Calculated properties

AlNiSn (F-43m), neutral Ni vacancy, 24 atoms/cell; PBEsol+DMFT; maximum PM-phase persistent d-shell moment: 0.029 Bohr magnetons; maximum instantaneous local moment of a d shell: 0.943 Bohr magnetons
MgLaNO (Pca21), (100) surface, 8.5 Å film; DFT-PBEsol; ionization energy: 3.6 eV
GeMn2 (I4/mmm); DFT-HSE06; DOS near E_F (about ±0.2 eV): 0.443 states/eV per atom; DOS spin polarization near E_F: -28.41 %; maximum local spin moment: 4.194 Bohr magnetons
GePdPt (P4/nmm); PET-OMAD-S (machine-learned potential); softest optical mode frequency at q = 0 (negative if unstable): 50.36 cm⁻¹
FeB-type titanium monosilicide (Pnma), Sb-for-Ti substitution, substitution level 1/16; r2SCAN+SOC (remark: doubtful: it includes the strain energy of another functional's geometry); substitutional energy: 5.3 eV
ScTi3 (P6_3/mmc), neutral Ti vacancy, supercell size: 24 atoms, chemical potential limit: Ti-rich; vdW-DF3-opt1 (remark: doubtful: it includes the strain energy of another functional's geometry); energy of formation: 2.1 eV
AlIr5 (Cmmm), Fe-for-Ir substitution (site 1 of 3), substitution level 1/30; DFT (LDA); DOS near E_F (about ±0.4 eV): 0.929 states/eV per atom; DOS spin polarization near E_F: -2.89 %; net spin magnetisation per cell: 2.098 Bohr magnetons; maximum local spin moment: 2.143 Bohr magnetons
Cu2MgO14P4Zn (C2); BEEF-vdW; total magnetic moment per atom: 0.1 μB/atom
Ga2Sc3Zn (P4/mmm), neutral Ga vacancy, 24 atoms/cell; rVV10; DOS near E_F (about ±0.4 eV): 0.726 states/eV per atom
GaNi2O4 (I4_1/amd), Fe-for-Ga substitution, substitution level 1/4; DFT-HSE06 (remark: doubtful: it includes the strain energy of another functional's geometry); substitutional energy: 0.9 eV
AuCu4Zr (F-43m), neutral Zr vacancy, 24 atoms/cell; DFT-r2SCAN; mean radial displacement of the defect's first coordination shell (positive outward): -0.011 Å; maximum atomic displacement in the host lattice: 0.031 Å
Ag5Au3 (I-4m2); EAM (force field); bulk modulus B: 123 GPa
AgF5K (C2/m); DFT-PBEsol (remark: without LO-TO splitting); ω_max(Γ): 602 cm⁻¹
perovskite rubidium manganese fluoride; DFT-PBEsol (remark: not the ground state); volume: 15 A^3/atom
RhV2W (P4/mmm); vdW-DF; DOS near E_F (about ±0.4 eV): 1.104 states/eV per atom
ordered ZnSe0.5Te0.5 (Pmm2); SCAN+rVV10; calculated largest gap near E_F: 1.078 eV; calculated HOMO-LUMO energy gap ΔE_HL: 1.078 eV; vs lab value: ZnSe0.5Te0.5 (alloy, F-43m): band gap 2.3 eV
SSe5Sn2Zr (Cm); mBEEF (remark: doubtful: it includes the strain energy of another functional's geometry); ΔE_f: -0.7 eV/atom
AsIn7N6 (P1), neutral In vacancy (site 1 of 7), 28-atom simulation cell, with respect to the elemental phases; DFT-PBEsol; energy of formation: 1.3 eV
CuSbSn (P3m1); DFT (LDA); DOS near E_F (about ±0.2 eV): 0.404 states/eV per atom; mean Fermi speed: 10.02 10⁵ m/s
Al5Sb3Te3 (Pm), Br substituting for Te (2-fold site), 1 in 9; DFT-r2SCAN (remark: doubtful); substitutional energy: 0.1 eV
MnPdS2 (R-3m), (11-20) surface, 9.3-Å-thick slab; DFT-r2SCAN; DOS near E_F (about ±0.2 eV): 0.428 states/eV per atom; DOS spin polarization near E_F: 39.71 %; maximum local spin moment: 3.872 Bohr magnetons
Ba2FO3Y (P4/nmm); HSE12s; calculated electronic band gap: 5.2 eV
Cd4HgSe2Te3 (Cm), As substituting for Te (site 2 of 3), 1 in 9; DFT-HSE06; calculated largest gap near E_F: 0.567 eV; calculated HOMO-LUMO energy gap ΔE_HL: 0.000 eV
MoTi5 (P-1), (110) surface, 5.3-Å-thick slab; DFT-PBEsol; work function: 3.8 eV